Calculated properties

- diamond (C), vanadium substitutional, charge 0, spin 1/2, about D2d symmetry, nucleus: C with 4 C at 1.50 to 1.56 Å, 2.58 Å from the atom with the most spin, mean of 8 alike: DD-PBE0 on HSE06 geometries isotropic ¹³C hyperfine coupling constant 23.4 MHz, dipolar ¹³C hyperfine coupling constant T (A∥ = a_iso + 2T) 1.84 MHz, Voronoi atomic spin population ρ 0.012 electrons
- 4H-SiC, complex formed by a Ge-on-Si substitution and a B-on-C substitution, 4H polytype, charge +1, spin 1, on the hexagonal site of Si and the quasi-cubic site of C, about C1 symmetry, nucleus: C with 4 Si at 1.89 to 1.90 Å, 3.04 Å from the atom with the most spin: DD-PBE0 on HSE06 geometries (remark: the ground state is unsure) isotropic ¹³C hyperfine coupling constant 6.42 MHz, dipolar ¹³C hyperfine coupling constant T (A∥ = a_iso + 2T) 5.39 MHz, Voronoi atomic spin population ρ 0.111 electrons